optB88-vdW predicts that BiInS₂ (C2/m, no. 12) (remark: doubtful: it includes the strain energy of another functional's geometry) has a formation energy of -0.5 eV/atom. vdW-DF-C09 gives ZnLaGe (P6/mmm, no. 191) (remark: doubtful: it includes the strain energy of another functional's geometry) a formation energy of -0.5 eV/atom. DFT-PBEsol gives Cr3Si-type PtTa₃ a formation energy of -0.4 eV/atom. MACE-MPA-0 (machine-learned potential) predicts that ordered Mg₀.₂Zn₀.₈Se₀.₂Te₀.₈ (Imm2, no. 44) has a formation energy of -0.6 eV/atom.